Relaxed structures from a DFT study of a Si vacancy near the interface of Al2O3 on Si(001)

They can include metastable forms and reference structures, such as a clean host or a free molecule. Learned potentials proposed many of the starting structures, and made any amorphous part.

A periodic cell (Al108H8O186Si207, charge -3, net moment 1 μB), relaxed in HSE06:
509
Lattice="10.8885 10.8885 0 -10.8885 10.8885 0 0.0498 0.3116 31.9149" pbc="T T T"
O -6.844 7.097 0.128
O 4.078 7.134 0.107
O 1.471 15.157 0.089
Si -2.48 2.595 0.548
Si 0.258 5.376 0.506
Si -5.767 5.931 0.548
Si -4.858 10.431 0.52
Si 6.045 10.465 0.516
Si 2.61 3.269 0.638
Si 5.147 5.969 0.561
Si -2.494 13.492 0.562
Si 0.254 16.207 0.552
Si -0.163 0.466 0.684
Si -7.834 8.263 0.726
Si 3.082 8.288 0.718
Si -3.126 8.786 0.673
Si 7.779 8.818 0.686
Si -0.169 11.367 0.701
Si 2.58 14.1 0.738
Si -4.062 6.985 1.846
Si 1.431 6.997 1.818
Si -3.993 12.245 1.843
Si 1.393 17.882 1.834
Si 1.45 1.631 1.927
Si -1.247 4.166 1.868
Si 6.839 7.022 1.867
Si -1.372 9.737 1.902
Si 9.532 9.751 1.937
Si 6.919 12.262 1.871
Si -1.309 15.085 1.895
Si 4.112 4.407 1.992
Si -6.564 9.688 2.006
Si 4.343 9.712 2.01
Si 1.451 12.465 1.994
Si 4.142 15.245 2.013
Si -5.358 13.752 3.146
Si -2.633 5.613 3.158
Si 0.058 8.347 3.183
Si -8.017 11.098 3.219
Si 5.581 13.765 3.2
Si -2.656 16.522 3.192
Si 0.077 19.261 3.224
Si 2.879 11.076 3.26
Si 0.019 13.773 3.346
Si 2.729 16.571 3.324
Si 0.057 2.893 3.36
Si 2.717 5.687 3.35
Si -5.327 8.281 3.381
Si 5.572 8.311 3.397
Si -2.667 11.053 3.369
Si 8.261 11.09 3.405
Si -4.022 15.143 4.545
Si -3.925 4.228 4.6
Si -1.291 6.973 4.565
Si 1.458 9.694 4.562
Si -9.452 9.777 4.598
Si -6.72 12.47 4.601
Si 4.207 12.454 4.625
Si -1.303 17.898 4.59
Si 1.41 4.283 4.701
Si -6.761 6.978 4.686
Si 4.134 6.998 4.692
Si -3.991 9.66 4.716
Si 6.919 9.687 4.728
Si -1.308 12.415 4.703
Si 1.404 15.162 4.66
Si -1.262 1.556 4.758
Si -5.352 5.581 5.946
Si 2.791 2.875 6.009
Si 0.017 5.638 6.018
Si 5.514 5.59 5.97
Si -2.621 8.294 6.011
Si -8.114 8.382 5.978
Si 2.775 8.366 6.011
Si 0.092 11.027 5.971
Si -5.391 11.07 5.985
Si 5.555 11.098 6.032
Si -2.693 13.805 5.987
Si 2.801 13.787 5.978
Si 0.043 16.535 5.989
Si 0.179 0.274 6.093
Si -2.534 2.995 6.115
Si 8.293 8.351 6.052
Si 4.126 4.274 7.329
Si -4.01 6.93 7.344
Si 1.443 6.96 7.347
Si 6.875 6.966 7.336
Si -1.255 9.671 7.344
Si 1.441 12.401 7.331
Si 4.175 15.135 7.327
Si -1.318 15.16 7.342
Si 1.42 17.898 7.343
Si -6.764 9.717 7.354
Si 4.16 9.713 7.351
Si 9.66 9.761 7.367
Si -4.039 12.433 7.357
Si 6.948 12.459 7.382
Si 1.393 1.752 7.558
Si -1.067 4.234 7.574
Si 2.597 5.41 8.72
Si -2.626 5.599 8.688
Si -5.383 8.325 8.67
Si 0.069 8.307 8.709
Si 5.486 8.302 8.708
Si -2.641 11.045 8.674
Si 2.779 11.04 8.714
Si -8.126 11.082 8.682
Si -5.431 13.786 8.694
Si 0.051 13.765 8.678
Si 5.525 13.795 8.706
Si -2.671 16.501 8.718
Si 2.807 16.507 8.67
Si 0.08 19.257 8.722
Si 8.368 11.161 8.768
Si 0.811 3.644 9.429
Si -1.08 1.737 10.044
Si 4.06 6.859 9.984
Si -4.004 9.677 10.03
Si 6.922 9.71 10.005
Si 4.154 12.411 10.027
Si -4.047 15.127 10.049
Si 1.429 15.136 10.013
Si -1.304 17.894 10.043
Si -3.983 4.244 10.066
Si -6.727 6.963 10.062
Si -1.301 6.963 10.068
Si -9.473 9.73 10.095
Si 1.41 9.668 10.075
Si -6.784 12.416 10.053
Si -1.303 12.403 10.072
Si 2.546 2.883 11.18
Si 0.083 5.409 11.152
Si -5.356 11.08 11.342
Si -2.667 2.831 11.424
Si -5.324 5.618 11.423
Si 5.482 5.594 11.406
Si 2.758 8.243 11.381
Si -8.115 8.318 11.405
Si -2.656 8.326 11.424
Si 8.209 8.328 11.431
Si 5.541 11.054 11.352
Si 2.768 13.747 11.373
Si -2.707 13.756 11.417
Si 0.063 16.514 11.354
Si 0.006 0.176 11.466
Si 0.045 11.027 11.456
Si 1.333 6.822 12.642
Si 4.183 9.654 12.624
Si -6.838 15.011 12.562
Si -1.341 4.312 12.659
Si -6.689 9.701 12.661
Si 4.184 15.078 12.679
Si -1.336 15.183 12.681
Si 1.423 1.526 12.773
Si -3.968 6.973 12.844
Si -1.356 9.686 12.836
Si 9.531 9.684 12.834
Si -4.055 12.38 12.814
Si 1.42 12.408 12.788
Si 6.842 12.378 12.813
Si -4.009 17.836 12.809
Si 1.399 17.834 12.768
Si 2.805 5.499 13.936
Si -0.054 2.943 14.014
Si -8.026 11.003 14.044
Si 2.875 10.973 14.023
Si -0.039 13.83 14.037
Si 2.838 16.411 13.994
Si 0.008 8.222 14.085
Si -5.354 8.426 14.088
Si 5.521 8.407 14.079
Si -5.485 13.766 14.09
Si -2.593 5.566 14.205
Si 5.464 13.752 14.154
Si -2.618 16.456 14.194
Si -0.01 19.162 14.153
Si -2.73 11.049 14.256
Si 8.152 11.035 14.258
Si 4.141 6.935 15.214
Si 1.433 4.19 15.323
Si -6.722 6.968 15.254
Si 1.453 9.631 15.301
Si -9.434 9.663 15.342
Si 1.453 15.073 15.342
Si -1.387 1.659 15.498
Si -6.782 12.376 15.532
Si 4.107 12.355 15.527
Si -1.379 12.545 15.507
Si -4.07 15.069 15.476
Si 6.848 15.089 15.519
Si -1.28 6.945 15.652
Si -4.111 9.692 15.695
Si 6.77 9.675 15.687
Si -1.291 17.818 15.665
Si -10.409 11.496 16.368
Si 0.483 11.462 16.356
Si 2.155 2.296 16.533
Si 2.16 13.155 16.533
Si -5.172 5.91 16.637
Si 5.692 5.884 16.606
Si 2.681 8.108 16.584
Si 2.673 19.011 16.603
Si 0.523 5.798 16.733
Si 0.521 16.681 16.742
Si -2.897 8.111 17.004
Si -2.935 13.621 17.017
Si 7.958 13.608 17.029
Si -2.926 18.978 17.007
O 1.575 7.006 17.146
Si -5.287 11.335 17.065
Si 5.597 11.309 17.065
O 1.571 17.893 17.148
O -4.027 6.928 17.287
O -4.053 17.79 17.261
O -3.91 12.273 17.5
O 6.962 12.264 17.499
H 4.927 5.325 17.739
H 0.185 0.329 17.808
O -7.313 8.699 17.802
O 3.58 8.69 17.784
H 0.193 11.176 17.794
H 4.942 16.255 17.771
O 2.144 2.365 18.205
O 0.434 5.046 18.196
O 2.169 13.23 18.204
O 0.444 15.92 18.201
O 8.489 8.733 18.393
O -2.36 8.759 18.382
O -2.62 3.32 18.477
O -2.616 14.238 18.455
O -5.686 11.281 18.713
O 5.198 11.256 18.714
Al 1.035 3.621 19.231
Al -9.304 11.739 19.247
Al 1.074 14.498 19.228
O -9.417 10.026 19.302
O 1.486 10.02 19.307
Al 1.608 11.729 19.26
Al 3.712 8.256 19.443
Al -3.864 11.779 19.388
Al 7.012 11.771 19.384
Al -7.185 8.263 19.457
O 2.468 4.652 19.63
O 5.412 7.595 19.628
O -2.106 11.491 19.608
O 8.767 11.477 19.596
O 2.508 15.539 19.6
O 0.327 2.045 19.69
Al 1.141 6.035 19.742
O -5.492 7.587 19.657
O 0.348 12.927 19.683
Al 1.148 16.918 19.737
O -5.52 15.582 19.845
O 5.426 15.566 19.846
O -2.973 5.59 19.871
Al -2.242 9.622 19.922
Al 8.622 9.62 19.923
O -2.993 16.485 19.87
O 2.234 7.461 20.004
O 2.225 18.35 20.005
Al -3.271 3.755 20.139
Al -4.629 6.14 20.067
O -0.206 7.198 20.105
Al -3.246 14.647 20.132
Al -4.658 17.02 20.06
O -0.217 18.069 20.092
O -3.978 10.159 20.296
O 6.891 10.16 20.321
O -4.308 13.181 20.311
O 6.569 13.161 20.323
Al 0.849 8.766 20.367
Al -6.458 11.127 20.383
Al 4.446 11.093 20.395
Al 0.831 19.652 20.35
O 2.9 11.938 20.484
O -8.008 11.958 20.47
Al -1.078 1.585 20.621
Al 3.871 4.413 20.607
O 0.229 4.674 20.56
Al -1.051 12.475 20.626
Al 3.908 15.294 20.583
O 0.288 15.541 20.57
Al -1.767 6.602 20.71
O -6.618 9.43 20.663
O 4.272 9.4 20.679
Al -1.79 17.51 20.703
O -0.73 9.61 20.82
O -0.749 20.484 20.807
Al -4.891 8.746 20.947
Al 6.005 8.711 20.966
O -2.814 8.085 21.08
O -2.839 18.977 21.091
O -1.842 3.108 21.164
O -1.815 14.01 21.154
O 4.131 13.903 21.643
O -6.773 13.903 21.654
O -4.757 6.556 21.819
O 6.099 6.581 21.811
O -5.659 11.616 21.902
O 5.211 11.603 21.928
O -0.318 0.904 22.041
O 3.393 5.475 22.042
O -0.276 11.799 22.044
Al -8.119 12.784 22.037
O 3.415 16.359 22.016
O 1.365 9.183 22.134
Al 2.814 12.761 22.053
Al -5.042 13.385 22.072
Al 5.849 13.366 22.072
O -3.955 14.929 22.059
O 6.925 14.915 22.081
Al -0.458 15.308 22.131
O 1.347 20.06 22.11
Al -0.444 4.414 22.151
O -1.807 5.669 22.246
O -1.802 16.569 22.232
O 1.501 3.116 22.376
O 1.534 13.972 22.387
Al -0.256 10.016 22.527
Al -0.272 20.898 22.513
O -4.695 9.128 22.713
O 6.192 9.119 22.739
Al 4.645 6.443 22.776
Al 4.667 17.326 22.761
Al -2.684 8.418 22.877
Al 8.185 8.418 22.895
Al -4.23 10.919 22.892
Al 6.652 10.91 22.906
O -3.52 12.541 22.9
O 7.354 12.536 22.923
Al -2.571 3.102 22.973
Al 2.171 4.617 23.022
Al -2.566 13.997 22.966
Al 2.174 15.504 22.973
Al -3.66 5.556 23.11
O 0.716 5.583 23.075
Al -3.687 16.444 23.113
O 0.72 16.464 23.05
O -6.91 7.94 23.235
O -0.898 8.282 23.196
O -2.556 10.189 23.25
O 8.329 10.19 23.247
O -0.915 19.164 23.183
O 3.97 7.943 23.274
O -8.775 11.746 23.282
O 2.169 11.751 23.331
O -0.83 3.143 23.441
Al 2.417 8.746 23.43
O -0.818 14.038 23.431
Al 2.413 19.612 23.388
Al 0.403 1.773 23.506
Al 0.43 12.676 23.505
Al 0.002 17.849 23.932
Al 0.011 6.969 23.969
O -3.244 7.143 23.966
O -5.555 13.641 23.996
O 5.29 13.599 23.985
O -5.409 16.439 24.009
O 5.483 16.441 24.014
O -3.256 18.021 23.978
O -0.167 10.814 24.249
O -0.166 21.678 24.238
O -2.92 4.34 24.332
Al -5.925 9.17 24.253
Al 4.968 9.157 24.287
O -2.927 15.227 24.31
O 2.986 15.007 24.44
O 2.997 4.078 24.456
O -5.161 10.815 24.477
O 5.73 10.804 24.507
O 1.461 7.823 24.602
O 1.459 18.689 24.56
O -7.709 9.723 24.684
O 3.203 9.745 24.721
Al 4.748 15.072 24.714
Al -1.782 10.473 24.836
Al 9.108 10.468 24.832
Al -6.143 15.092 24.768
Al -8.757 11.301 25.046
Al 2.153 11.308 25.089
Al -5.808 12.304 25.075
Al 5.089 12.291 25.104
O 1.023 2.015 25.288
O 1.053 12.921 25.294
O -0.634 17.017 25.349
O -0.632 6.145 25.383
Al -2.017 5.077 25.619
Al -3.51 7.686 25.648
O -5.202 8.29 25.633
O -7.45 12.396 25.572
Al -2.027 15.945 25.599
Al 7.366 7.668 25.672
O 5.664 8.258 25.671
O -2.346 9.041 25.707
O 8.518 9.04 25.691
O 3.455 12.439 25.698
Al 2.302 3.109 25.885
Al 2.332 14.017 25.852
Al 1.976 8.391 26.24
O -2.379 11.481 26.187
O 8.535 11.486 26.18
Al 1.989 19.31 26.178
O -9.451 10.195 26.43
O 1.439 10.197 26.448
O 1.804 4.894 26.514
O -3.175 6.11 26.457
O 4.497 15.217 26.49
O -6.381 15.286 26.543
O -3.167 16.977 26.464
O -5.05 12.89 26.583
O 5.883 12.892 26.583
O 1.855 15.765 26.587
O -1.02 15.1 26.81
O 3.46 18.316 26.755
O -1.02 4.274 26.889
O 3.419 7.371 26.861
Al 0.279 16.614 26.905
Al 0.3 5.709 26.959
Al 3.404 16.583 27.064
Al 3.281 5.607 27.183
O 0.749 7.51 27.205
Al -3.563 12.258 27.196
Al 7.369 12.257 27.201
O 0.785 18.387 27.154
Al -5.711 8.128 27.417
Al 5.135 8.069 27.447
Al 8.22 9.747 27.354
Al -2.681 9.766 27.359
O -8.033 13.679 27.612
O -3.678 8.301 27.656
O 7.252 8.278 27.668
Al -10.459 10.859 27.747
Al 4.73 13.741 27.69
Al -6.178 13.761 27.71
O 2.757 13.758 27.727
Al 0.411 10.856 27.753
O -0.952 20.616 27.922
Al -1.192 2.997 28.035
O -0.967 9.736 27.956
Al -1.219 13.866 28.004
Al -3.309 6.608 28.176
O -3.846 10.888 28.235
O 7.062 10.882 28.23
O -2.929 13.536 28.179
O 7.982 13.538 28.198
Al -3.273 17.479 28.191
O -5.249 6.549 28.27
O 5.664 6.551 28.333
O -0.267 12.41 28.336
O -0.29 1.511 28.357
O -6.207 9.435 28.388
O 4.699 9.416 28.4
Al -0.278 8.146 28.502
Al -0.243 19.03 28.453
O -1.53 6.955 28.603
O -1.455 17.798 28.564
O 0.51 16.12 28.671
O 0.526 5.367 28.808
O 4.438 12.234 28.796
Al 1.904 15.084 28.818
O 3.32 16.159 28.838
O -9.074 11.011 28.924
O 1.801 10.951 28.938
O -6.439 12.262 28.871
Al -8.179 12.52 28.91
O 3.273 5.248 29.017
Al 2.71 12.434 28.962
O -5.273 14.677 28.982
O 5.599 14.664 28.964
Al 5.468 10.742 29.145
Al -5.449 10.761 29.155
O -2.948 5.223 29.284
O -2.906 16.111 29.298
Al 4.995 16.29 29.429
Al 5.013 5.394 29.47
Al -3.591 14.529 29.544
Al 7.275 14.525 29.542
Al -1.135 5.465 29.634
Al -1.062 16.309 29.631
O -0.93 3.55 29.703
Al 1.77 4.541 29.723
O -0.974 14.407 29.68
O 0.623 19.532 29.798
O 1.649 2.731 29.906
O 0.563 8.617 29.879
O 1.654 13.604 29.873
Al -0.024 2.052 30.169
Al -0.022 12.981 30.19
Al -9.432 9.978 30.353
Al 1.408 9.963 30.39
O -5.145 10.883 30.863
O 5.747 10.93 30.855
O -10.461 11.322 31.039
O 0.422 11.347 31.05
O 5.52 16.452 31.04
O -5.335 16.452 31.079
O -0.631 6.062 31.186
H -2.652 8.735 31.202
H 8.264 8.754 31.221
O -3.321 14.062 31.163
O 7.57 14.069 31.158
O -0.557 16.906 31.172
O -8.247 9.607 31.495
O 2.641 9.623 31.491
H -7.396 13.869 31.478
O 1.618 4.707 31.633
H 3.41 13.781 31.551
O -1.085 1.984 31.857
O -1.063 12.914 31.891
